DFT results

Formula & Space group & System & Theory & Remark & Result \\
\hline
anti-ThCr2Si2-type BiLa2O2 & - & Ta-on-Bi substitution (Ta_Bi), 1 of 5 replaced & DFT (LDA) & - & density of states within about 0.4 eV of the Fermi level 0.384 states/eV per atom \\
CuAu2Ti & P4/mmm, tetragonal & Pt-on-Au substitution (Pt_Au), 1 of 16 replaced & DFT-r2SCAN & doubtful: the cells may differ in a second way, such as a distortion that only some of them made, so their differences needn't come from the stated change & substitution energy -0.72 eV \\
Cd5ZnS2Se4 & Cm & neutral Zn interstitial, 36-atom cell, from the pure elements & DFT-r2SCAN & - & formation energy 2.15 eV \\
Nb3HfCN2 & C2, monoclinic & vanadium-on-Nb substitution (site 3 of 3), 1 of 15 replaced & DFT-r2SCAN & - & lattice constant a 6.293 Å; lattice constant b 8.762 Å; lattice constant c 4.432 Å; mean distance from the doped site to its 4 nearest neighbours 2.132 Å; change in volume per atom -0.875 % \\
Ga4NiRu2La & R-3m, rhombohedral & - & r²SCAN+rVV10 & - & density of states within about 0.2 eV of the Fermi level 0.546 states/eV per atom \\
HfNi4Si2 & P42/mnm & - & DFT-PBEsol & - & density of states within about 0.4 eV of the Fermi level 0.742 states/eV per atom \\
Bi2Sb4STe8 & Cm, monoclinic & two-dimensional crystal, 1-layer-thick film & r²SCAN+D3(BJ) & - & electron affinity 4.32 eV \\
TaHf2Mg3N6 & C2/m, monoclinic & (100) surface plane, thickness t = 19.9 Å & DFT-r2SCAN & - & work function 2.08 eV \\
Cr5Al & Cmmm & - & N12 & doubtful & net magnetic moment 0.36 μB/atom \\
AgYMg2 & - & (110) surface slab, thickness ~7 Å, In replacing the outermost Mg atoms & DFT-HSE06 & doubtful & work function 3.82 eV \\
Al2Cu4Zr3 & C2/m, monoclinic & (001) surface plane, thickness t = 14.1 Å & DFT-HSE06 & - & theoretical band gap 0.00 eV \\
ScCsS2 & P6_3/mmc, hexagonal & (11-20) surface plane, thickness t = 9.6 Å & DFT-r2SCAN & - & ionization energy 4.08 eV \\
HgLiCsSe2 & I-4m2, tetragonal & Co-on-Li substitution (Co_Li), 1 of 5 replaced & SOGGA & - & net spin moment of the cell 2.073 μB; largest spin moment on one atom 1.838 μB \\
Cu2HgGeSe2Te2 & Fmm2 & (110) surface, 8.9 Å film & DFT-r2SCAN & - & electron affinity 4.83 eV \\
trigonal lithium hexafluorozirconate & - & (10-11) surface plane, thickness t = 12.6 Å & DFT-HSE06 & - & electron affinity 2.71 eV \\
MoWS3Te & Cm, monoclinic & - & r²SCAN+D3(BJ) & - & formation energy -0.79 eV/atom \\